Within hybrid DFT (HSE06), a complex of a substitutional Y impurity at the Sn site and a substitutional F impurity at the O site (Y_Sn–F_O) in alpha-SnO (remark: F_O–Y_Sn(+2) has rearranged away from the named sites; shallow levels aren't counted) is found to have a most positive stable charge state of 2 e. Within hybrid DFT (HSE06), a complex of O at an interstitial site and a substitutional Te atom (O_i–Te_Si) in diamond cubic Si in Fd-3m (remark: shallow levels aren't counted) is found to have a most positive stable charge state of 2 e and a lowest stable charge state of 0 e. Within hybrid DFT (HSE06), a complex of a substitutional Si impurity at the Zr site and a substitutional Ca impurity at the Zr site (Si_Zr–Ca_Zr) in monoclinic ZrO2 (remark: the host may rearrange around Ca_Zr–Si_Zr(0); shallow levels aren't counted) is found to have a most positive stable charge state of 0 e. A vacant S site (Va_S) in 2H-MoS2 in P63/mmc was studied in hybrid DFT (HSE06) (remark: shallow levels aren't counted), where its most positive stable charge state equals 0 e and its lowest stable charge state equals -2 e.